Calculated properties

We ran DFT-r2SCAN on LaScCN₂O₂ (space group No. 156) (remark: doubtful) and found that its m_e* is 1.59 mₑ.
We ran rVV10 on KH₂I (space group No. 11) and found that its m_e* is 0.46 mₑ.
When ordered CdS₀.₄Te₀.₆ (space group No. 44) is calculated with DFT-r2SCAN, the m_e* is 0.10 mₑ.
We ran PBEsol+D3(BJ) on Cs₂Sr₂BiAs (space group No. 99) and found that its m_e* is 0.19 mₑ.
We ran BEEF-vdW on CaNb₂O₆ (space group No. 12) and found that its m_e* is 1.28 mₑ.
When Mg2Sc3AlO8 (space group R-3m) is calculated with DFT-r2SCAN, the m_e* is 1.06 mₑ.
When ZnScAsSe (space group R3m) is calculated with DFT-HSE06, the m_e* is 0.20 mₑ.
When CsAg₃Se₂ (space group No. 164) is calculated with MGGAC, the m_e* is 0.53 mₑ.
When CaGa₂S₃Se (space group No. 1) is calculated with DFT-HSE06, the m_e* is 0.30 mₑ.
When GaAl₅P₃As₃ (space group No. 156) is calculated with WC, the m_e* is 0.35 mₑ.
When CdZn₃SeTe₃ (space group No. 38) is calculated with TASK, the m_e* is 0.17 mₑ.
When Cd3ZnS2Te2 (space group Pmm2) is calculated with OFR2, the m_e* is 0.10 mₑ.
We ran DFT (LDA) on MgCrO₄ (space group No. 141) (remark: doubtful) and found that its m_e* is 1.44 mₑ.
When CaHgF₄ (space group No. 123) ((1+1) SL) is calculated with DFT-PBEsol, the m_e* is 0.48 mₑ.
We ran N12 on CaZnPH (space group No. 166) and found that its m_e* is 0.42 mₑ.
When GaAl₂As₂Sb (space group No. 119) is calculated with DFT-PBEsol, the m_e* is 0.07 mₑ.
When KScTe₂ (space group No. 166) is calculated with r2SCAN+D3(BJ)-ATM, the m_e* is 0.64 mₑ.
We ran DFT-PBEsol on ordered Cd₀.₆Zn₀.₄Te (space group No. 160) and found that its m_e* is 0.06 mₑ.
When H₂Pb₂Se₂BrCl (space group No. 8) is calculated with MVS, the m_e* is 0.68 mₑ.
When Zn3Zr2TiN6 (space group C2/m) is calculated with HSEsol+SOC, the m_e* is 0.58 mₑ.
When PbB2GeO6 (space group R-3) is calculated with DFT-r2SCAN, the m_e* is 0.58 mₑ.
We ran DFT (LDA) on BeAuVO4 (space group I-4) (remark: doubtful) and found that its m_e* is 0.99 mₑ.
We ran DFT-r2SCAN on Al₃PAsSb (space group No. 156) and found that its m_e* is 0.34 mₑ.
We ran optB88-vdW on SrZrAsPO₈ (space group No. 8) (remark: doubtful) and found that its m_e* is 1.46 mₑ.